Simulation summary

crystal	case	method	remark	log10 of the equilibrium constant at 25 °C
ligand exchange between [VO2(OH)2]⁻ and C6H8O7 yielding [VO(C6H5O7)(OH)(H2O)]⁻ and H2O in aqueous solution	ligand, in any protonation state: citrate	r2SCAN-D4/SMD//B3LYP-D4 with no outer waters	not checked against measurements, and ωB97M-V/SMD's mean absolute error on binding constants is 9.3 log units	5.9